Computed values

[r²SCAN] CdTe, vacant Cd site neighboring a H interstitial, charge +1: Bader effective charge of an individual Te atom at a distance of 2.4 Å from the defect center = -0.12 e, average net Bader charge of 2 tellurium atoms at a distance of 2.7 Å from the defect centre = -0.30 e, Bader effective charge of an individual Te atom at a distance of 2.8 Å from the defect center = -0.55 e, average net Bader charge of 3 cadmium atoms at a distance of 4.2 Å from the defect centre = 0.59 e, average net Bader charge of 2 cadmium atoms at a distance of 4.6 Å from the defect centre = 0.59 e, average net Bader charge of 2 cadmium atoms at a distance of 4.7 Å from the defect centre = 0.58 e